DFT results

crystal	symmetry	method	result
Eu₂H₃Cl	P3̄m1	r2SCAN	average on-site force constant of Eu 94 N/m; average on-site force constant of H 46 N/m; average on-site force constant of Cl 47 N/m
Pt₄PdS₈	R3̄m	r2SCAN	average on-site force constant of Pd 52 N/m; average on-site force constant of Pt 314 N/m; average on-site force constant of S 155 N/m
C14H8Li2O4	P21/c	r²SCAN+rVV10	average on-site force constant of Li 71 N/m; average on-site force constant of H 230 N/m; average on-site force constant of C 793 N/m; average on-site force constant of O 415 N/m
GaCrSbO6	P42nm	r²SCAN+U	average on-site force constant of Ga 252 N/m; average on-site force constant of Cr 411 N/m; average on-site force constant of Sb 531 N/m; average on-site force constant of O 247 N/m
Ga₂Hf₅C₃	R3̄m	r2SCAN	average on-site force constant of Hf 265 N/m; average on-site force constant of Ga 80 N/m; average on-site force constant of C 242 N/m
CrTiWO6	P42nm	r²SCAN+U	average on-site force constant of Cr 351 N/m; average on-site force constant of Ti 281 N/m; average on-site force constant of W 497 N/m; average on-site force constant of O 233 N/m
AgInTeS	Cc	r²SCAN+rVV10	average on-site force constant of Ag 48 N/m; average on-site force constant of In 132 N/m; average on-site force constant of Te 112 N/m; average on-site force constant of S 123 N/m
MoF₃	R3̄c	r²SCAN+U	average on-site force constant of Mo 426 N/m; average on-site force constant of F 136 N/m